IrZnGe (P4/nmm) / DFT-r2SCAN / ΔH_f: -0.25 eV/atom
tetragonal Li3SbSe4 (No. 111) / DFT-HSE06 / ΔH_f: -0.79 eV/atom
monoclinic NaPt2IO8 (No. 12) / DFT-r2SCAN / ΔH_f: -0.53 eV/atom
orthorhombic HgCd2I6 (No. 22) / DFT-PBE / ΔH_f: -0.51 eV/atom
LuMn2 (Cmcm) / DFT-r2SCAN / ΔH_f: 0.07 eV/atom
trigonal YbCd2Sb2 (No. 164) / DFT-r2SCAN / ΔH_f: -0.56 eV/atom
Li3BeO(PO4) (P21) / DFT-r2SCAN / ΔH_f: -2.60 eV/atom
cubic AgTe3 (No. 229) / rev-vdW-DF2 / ΔH_f: 0.00 eV/atom
trigonal AgLaI (No. 164) / r2SCAN+rVV10 / ΔH_f: -0.88 eV/atom
HgSe (P6422) / DFT-PBE / ΔH_f: -0.12 eV/atom; vs experimental value: HgSe (F-43m): formation enthalpy = -43.3 kJ/mol
tetragonal Cs2CdI4 (No. 121) / DFT-r2SCAN / ΔH_f: -1.34 eV/atom
orthorhombic ZrTi2O2 (No. 65) / DFT-r2SCAN / ΔH_f: -2.32 eV/atom
MnNb3S6 (P6322) / DFT-r2SCAN / ΔH_f: -1.32 eV/atom
orthorhombic Mn2VO4 (No. 74) / r2SCAN+U / ΔH_f: -2.23 eV/atom
orthorhombic RhSiP (No. 31) / DFT-r2SCAN / ΔH_f: -0.57 eV/atom
hexagonal WMoC2 (No. 187) / DFT-PBE / ΔH_f: -0.13 eV/atom